DFT results

interstitial F near the interface of amorphous HfO2 on amorphous InGaZn4O7 (1.9 Å into the amorphous HfO2 from interface 1, bonded to 3 Hf at charge +1, bonded to 4 Hf at charge -1) was studied in HSE06 hybrid DFT (remark: one site in one model; includes a wider rearrangement of the stack; involves a charge at which the stack's own anions bond to each other; the defect moves or rebonds away from this site; this method missed its lab check), where its +1/-1 trap level above the valence band edge of amorphous InGaZn$_4$O$_7$ equals 1.31 eV, its CTL (+1/-1) depth below the a-InGaZn$_4$O$_7$ CBM equals 1.16 eV, its +1/-1 trap level above the valence band edge of amorphous HfO$_2$ equals 1.07 eV and its CTL (+1/-1) depth below the a-HfO$_2$ CBM equals 4.48 eV.
interstitial-type O defect near the boundary of non-crystalline Al$_2$O$_3$ on non-crystalline InGaZn$_4$O$_7$ (0.1 Å from interface 1 in a-Al$_2$O$_3$, bonded to 2 O for q = +2 and to 2 Al + 3 Zn for q = -2) was studied in TASK (remark: one site in one model; one charge is only metastable; the glass itself may hold the carrier; not converged with the cell's size; its depth differs with its charge; the same calculation in HSE06 missed its lab check), where its +1/0 trap level above the valence band edge of amorphous InGaZn$_4$O$_7$ equals -0.11 eV.